DFT results

Formula; Space group; System; Theory; d_min(Cu–Cu) [Å]; Shortest Cu–Ru distance [Å]; Shortest Cu–Al distance [Å]; d_min(Ru–Ru) [Å]; Shortest Ru–Al distance [Å]; d_min(Al–Al) [Å]
intermetallic RuAl; Pm3̄m; random distribution of Cu on the Ru sublattice, c = 6.1/100 per lattice site, or 12% relative to Ru sites only; PBEsol; 2.98; 2.83; 2.56; 2.92; 2.48; 2.82